DFT results

TaN (#194), (10-10) facet, 5.0-Å-thick slab
functional: PET-OMat-S (machine-learned potential)
E_surf: 1.68 J/m²